Computed values

Task: estimate the r2SCAN result for Cr1 Mn1 V1 (space group I4mm).
Answer: magnetic moment 0.0 μ_B/atom

Q: What does r2SCAN give for Cs2 F7 Tl1 Zn2 (space group I4/mmm)?
A: The heat of formation is -2.6 eV per atom.